Calculated properties

crystal; space group; method; remark; result
PbPt2O4; P-1; r2SCAN meta-GGA; metallic, and in good metals electrons carry most of the heat; "B/G 1.84; longitudinal wave speed cL 3.93 km/s; transverse acoustic velocity 2.21 km/s; average sound velocity 2.46 km/s; Debye temperature θD 308 K; minimum lattice thermal conductivity κ_min 0.83 W m⁻¹ K⁻¹"
CoLa2RaS5; I4/mcm; r2SCAN meta-GGA; -; "ab-plane hole mass 1.8 m0; hole mass parallel to the c-axis 1.9 m0"
OsHgCs2F6; C2/m; r2SCAN meta-GGA; -; formation enthalpy -2.2 eV/atom
VWB2; Amm2; r2SCAN meta-GGA; -; absorptive part ε2 of the interband dielectric function averaged from 800 to 2500 nm 34
Sn3InPt4Ba2; P-4m2; r2SCAN meta-GGA; -; total DOS at the Fermi energy calculated with SOC 0.58 per eV per atom
ordered CoIn0.5Ga0.5; P4/mmm; r2SCAN with spin–orbit coupling; -; "magnetocrystalline anisotropy energy per unit volume 0.57 MJ/m³; magnetocrystalline anisotropy (MCA) 0.096 meV per magnetic atom"
CuRh5Fe4; P4/mmm; r2SCAN meta-GGA; -; "Bader partial charge averaged over Fe sites 0.70 e; Bader partial charge averaged over Rh sites -0.58 e; Bader partial charge averaged over Cu sites 0.14 e"
GdScSb; P4/nmm; r2SCAN+rVV10; -; "Gd-projected spin moment magnitude from a calculation with spin-orbit coupling 7.30 Bohr magnetons; Sc-projected spin moment magnitude from a calculation with spin-orbit coupling 0.33 Bohr magnetons; net spin magnetic moment including spin–orbit interaction 0.46 μB per formula unit"
AlZnCu2La; I-4m2; r2SCAN meta-GGA; -; "Bader partial charge averaged over La sites 1.51 e; Bader partial charge averaged over Cu sites -1.12 e; Bader partial charge averaged over Zn sites -0.20 e; Bader partial charge averaged over Al sites 0.93 e"
BiAg2LaS4; P2/m; r2SCAN meta-GGA; -; valence-band separation Ev1 − Ev2 0.39 eV
Nb5Zr; Cmmm; r2SCAN meta-GGA; -; "nearest-neighbour Nb–Nb distance 2.77 angstrom; nearest-neighbour bond length d(Zr–Nb) 2.93 angstrom"
C13H8F2N4S; C2/c; r2SCAN+rVV10; -; effective mass of electrons 4.40 m0
CuMg4; I4/m; r2SCAN meta-GGA; -; "width of the photon-energy range with hyperbolic dispersion 0.00 eV; absorptive part ε2 of the interband dielectric function averaged from 800 to 2500 nm 57"
AlCuP2S6; R3; r2SCAN+rVV10; -; "in-plane (ab) electron effective mass 0.26 m0; me*[001] 1.7 m0"
PtCoCa2N; P4/mmm; r2SCAN meta-GGA; -; "total DOS at the Fermi energy calculated with SOC 0.02 per eV per atom; atomization energy per atom with SOC 4.49 eV/atom"
ZrNi2Sr2S5; C2/m; r2SCAN meta-GGA; -; bulk elastic modulus 63 GPa